DFT results

1. perovskite-phase BaTiO3 with Y occupying 2 of the Ba sites and Al occupying 2 of the Ti sites in 8 formula units, single SQS, zero stress, Cm, pseudocubic a ≤ b ≤ c, monodomain, 0 K, clamped: DFT (LDA) (remark: the same calculation in r2SCAN+rVV10 missed its lab check; the cell is polar, so this may be a frozen ferroelectric's response) mean static permittivity 78.4, static permittivity along a 96.4, static permittivity along b 96.4, static permittivity along c 42.5
2. tetragonal polymorph of ZrO2 (P42/nmc) with 3.12% of its cation sites taken by Ge and 3.12% by Sn, zero external stress, random alloy modelled by one Zr30GeSnO64 SQS: hybrid DFT (HSE06) (remark: the same calculation in r2SCAN+rVV10 missed its lab check) mean static permittivity (at fixed strain) 48.6, lowest principal static permittivity (at fixed strain) 18.6, middle principal static permittivity (at fixed strain) 61.2, highest principal static permittivity (at fixed strain) 66.1
3. Ga/V co-substituted Pca2₁ ZrO2 (Ga on 9.38% of cation sites, V on 9.38% of cation sites), zero external stress, random alloy modelled by one Zr26Ga3V3O64 SQS: r2SCAN+rVV10 (remark: the polar phase is strongly distorted) mean static permittivity (at fixed strain) 35.8, static permittivity along the long axis a (at fixed strain) 29.2, static permittivity along b (at fixed strain) 35.1, static permittivity along the polar axis c (at fixed strain) 43.1
4. monoclinic (P21/c) Hf0.5Zr0.5O2 with Ba on 3.12% of the cation sites and Ta on 6.25% of the cation sites, stress-free, one quasi-random Zr15Hf14Ta2BaO64 cell: r2SCAN+rVV10 mean static permittivity (at fixed strain) 19.8, lowest principal static permittivity (at fixed strain) 15.8, middle principal static permittivity (at fixed strain) 21.0, highest principal static permittivity (at fixed strain) 22.5
5. monoclinic P21/c Hf0.5Zr0.5O2 co-doped with Ga (6.25%) and P (6.25%) on the cation sublattice, zero external stress, random alloy modelled by one Hf14Zr14Ga2P2O64 SQS: DFT-PBEsol mean static permittivity (at fixed strain) 19.9, lowest principal static permittivity (at fixed strain) 16.8, middle principal static permittivity (at fixed strain) 20.5, highest principal static permittivity (at fixed strain) 22.3
6. Hf0.75Zr0.25O2:Mg (Pca2₁, 3.12% cation-site substitution, 1.56% of O sites vacant for charge balance), zero external stress, random alloy modelled by one Hf23Zr8MgO63 SQS: r2SCAN+rVV10 mean static permittivity (at fixed strain) 21.7, static permittivity along the long axis a (at fixed strain) 19.1, static permittivity along b (at fixed strain) 23.1, static permittivity along the polar axis c (at fixed strain) 23.0
7. polar orthorhombic (Pca21) ZrO2 with Sr on 6.25% of the cation sites and W on 6.25% of the cation sites, stress-free, one quasi-random Zr28Sr2W2O64 cell: DFT-PBEsol mean static permittivity (at fixed strain) 29.4, static permittivity along the long axis a (at fixed strain) 24.2, static permittivity along b (at fixed strain) 32.5, static permittivity along the polar axis c (at fixed strain) 31.5
8. KNbO3 (perovskite), single-domain (111) film, -2% epitaxial strain, R3m phase, pseudocubic setting a ≤ b ≤ c, T = 0 K, fixed strain: DFT (LDA) (remark: the same calculation in r2SCAN+rVV10 missed its lab check; the cell is polar, so this may be a frozen ferroelectric's response) mean static permittivity 95.4, static permittivity normal to the film 73.5, static permittivity along a 95.4, static permittivity along b 95.4, static permittivity along c 95.4
9. charge-compensated Nd-doped tetragonal ZrO2 (P42/nmc) with Nd on 6.25% of cation sites and vacancies on 1.56% of O sites, film constrained in plane to the (111) net of the polar phase, biaxially strained by -2%, own lowest-energy orientation, alloy modeled by one Zr30Nd2O63 SQS: DFT-PBEsol (remark: the same calculation in r2SCAN+rVV10 missed its lab check; the tetragonal cell is distorted, and is tetragonal only on average) mean static permittivity (at fixed strain) 49.8, static permittivity normal to the film (at fixed strain, with its fourfold axis at about 55° to the film's normal) 72.2, lowest principal static permittivity (at fixed strain) 26.2, middle principal static permittivity (at fixed strain) 34.3, highest principal static permittivity (at fixed strain) 88.7
10. Eu-doped monoclinic HfO2 (P21/c) with Eu on 18.8% of cation sites and charge-compensating vacancies on 4.69% of O sites, zero external stress, random alloy modelled by one Hf26Eu6O61 SQS: r2SCAN+rVV10 mean static permittivity (at fixed strain) 17.2, lowest principal static permittivity (at fixed strain) 15.1, middle principal static permittivity (at fixed strain) 17.7, highest principal static permittivity (at fixed strain) 18.6
11. polar orthorhombic (Pca21) Hf0.5Zr0.5O2 with Sr on 6.25% of the cation sites and Nb on 12.5% of the cation sites, stress-free, one quasi-random Hf13Zr13Nb4Sr2O64 cell: hybrid DFT (HSE06) mean static permittivity (at fixed strain) 28.6, static permittivity along the long axis a (at fixed strain) 22.0, static permittivity along b (at fixed strain) 32.9, static permittivity along the polar axis c (at fixed strain) 31.1
12. Sn-doped polar orthorhombic ZrO2 (Pca2₁) with Sn on 6.25% of cation sites, (111) film, +2% biaxial strain, one Zr30Sn2O64 SQS: DFT (LDA) (remark: not checked against measurements) mean static permittivity (at fixed strain) 26.8, static permittivity normal to the film (at fixed strain) 25.4, mean optical permittivity 5.46, static permittivity along the long axis a (at fixed strain) 21.5, static permittivity along b (at fixed strain) 28.8, static permittivity along the polar axis c (at fixed strain) 30.2
13. monoclinic (P21/c) ZrO2 with Al on 12.5% of the cation sites and compensating vacancies on 3.12% of the O sites, clamped to the polar phase's (001) plane at 0% biaxial strain, in its own lowest orientation, one quasi-random Zr28Al4O62 cell: r2SCAN+rVV10 (remark: not checked against measurements) mean static permittivity (at fixed strain) 19.3, static permittivity normal to the film (at fixed strain, with its long axis along the film's normal and its twofold axis in the film's plane) 16.5, mean optical permittivity 4.69, lowest principal static permittivity (at fixed strain) 16.5, middle principal static permittivity (at fixed strain) 20.5, highest principal static permittivity (at fixed strain) 21.0
14. Hf0.5Zr0.5O2 in the polar orthorhombic Pca2_1 structure with La replacing 6.25% and Y replacing 6.25% of the cations, charge-balanced by vacancies on 3.12% of the O sites, zero external stress, random alloy modelled by one Hf14Zr14La2Y2O62 SQS: DFT (r2SCAN) mean static permittivity (at fixed strain) 25.0, static permittivity along the long axis a (at fixed strain) 21.6, static permittivity along b (at fixed strain) 25.8, static permittivity along the polar axis c (at fixed strain) 27.5
15. layered perovskite Sr5Ti4O13 (Ruddlesden-Popper type) with Ca occupying 2 of the Sr sites in every 2 formula units, lowest arrangement found, stress-free, space group Cc, the ideal Ruddlesden-Popper cell's axes a ≤ b, single domain at 0 K and fixed strain: r2SCAN+rVV10 with PBEsol's Born charges and ε∞ (remark: this method missed its lab check; functionals disagree over twofold along one direction; the cell is polar, so this may be a frozen ferroelectric's response) mean static permittivity 192, static permittivity along a 264, static permittivity along b 264, static permittivity along c 49.0
16. strontium-doped monoclinic Hf0.5Zr0.5O2, S.G. P21/c, 3.12% cation-site doping, O-site vacancies 1.56% compensating and 1.56% uncompensated, zero external stress, random alloy modelled by one Zr16Hf15SrO62 SQS: r2SCAN+rVV10 (remark: not checked against measurements) mean static permittivity (at fixed strain) 18.7, mean optical permittivity 4.90, lowest principal static permittivity (at fixed strain) 15.3, middle principal static permittivity (at fixed strain) 19.7, highest principal static permittivity (at fixed strain) 21.1